NH2/NH-terminated amorphous Si3N4 (4.3 NH2/nm², 4.3 NH/nm²), reaction N-H* + Ru(tmm)(CO)3 → N-Ru(CO)3(tmm·H)* (Ru(tmm)(CO)3 = tricarbonyl(trimethylenemethane)ruthenium) at a full inhibitor layer of hexafluoroacetylacetone (enol) (bound by Hhfac + NH2* → C5HO2F6* + NH3; 1.7 per nm²), 1.16 nm² cell / optB88-vdW//r2SCAN+rVV10 (remark: not checked against measurements; its edge-sharing tetrahedra may be unusually reactive; one patch of a glass that a learned potential made; the slab has a lower form) / E(adsorbed products) − E(separated reactants) 0.89 eV
the reaction Ir(CH2CHCHCH2)(Cp)* → Ir(CH2CHCHCH2)* + (Cp)* on Ir(111) / RPBE//rev-vdW-DF2 (remark: this method puts whole depositions too far uphill) / reaction energy with each species adsorbed separately -2.20 eV
the reaction CH2N* → HCN* + H* on Ru(10-11) / optB88-vdW//rev-vdW-DF2 (remark: not checked against measurements) / reaction energy with each species adsorbed separately -0.19 eV
Cp(ads) → cyclo[CCHCHCHCH](ads) + H(ads) on the Mo(111) surface / r2SCAN+rVV10//rev-vdW-DF2 (remark: not checked against measurements) / reaction energy with each species adsorbed separately -0.14 eV
splitting of surface-bound RhO(acac) into RhO* and acac* at Rh(211), acac: acetylacetonate / optB88-vdW//rev-vdW-DF2 (remark: this method puts whole depositions too far uphill) / reaction energy with each species adsorbed separately -0.16 eV
amorphous TiO2 surface with an OH density of 4.1 nm⁻², reaction [C4H9O3P]H* + MoCl5 → [C4H9O3P]MoCl4* + HCl at a full inhibitor layer of butylphosphonic acid (bound by BuPO3H2 + OH* → PC4H10O3* + H2O; 3.4 per nm²), 1.46 nm² cell / optB88-vdW//r2SCAN+rVV10 (remark: not checked against measurements; one patch of a glass that a learned potential made) / reaction energy from the separated reactants to the separated products 0.15 eV
reaction CN* → C* + N* on Mo/N-terminated β-Mo2N(001) / rev-vdW-DF2 (remark: not checked against measurements) / reaction energy with each species adsorbed separately -0.98 eV
COOH* fragmentation step giving CO* + OH* on a CoAl(110) slab with an Al/Co mixed termination / rev-vdW-DF2 (remark: not checked against measurements) / reaction energy with each species adsorbed separately -1.29 eV